DFT results

We ran RPBE//rev-vdW-DF2 on the surface reaction NiCl$_2$* → NiCl* + Cl* on nickel-terminated δ-Ni$_2$Si(100) (axes b < a < c) precovered with 11.5 hydrogen atoms/nm² (1.05 nm² cell) (remark: the layer rearranges into a higher form than its reference, and a lower one may exist) and found that its reverse barrier height, E$_b$,rev, from products at infinite separation on the surface is 0.73 eV.
When polar orthorhombic ZrO$_2$ (space group 29) with cation-site Nd at 6.25% and compensating O vacancies on 1.56% of the O sublattice ((111) film at +2% biaxial strain, one quasi-random Zr30Nd2O63 cell, uniform polarization reversal with oxygen crossing the cation planes, through Pbcm) is calculated with r2SCAN+rVV10 (remark: 4f levels left out), the volume per cation at the transition state is 34.68 Å^3 and the calculated electronic band gap (at the transition state) is 3.84 eV.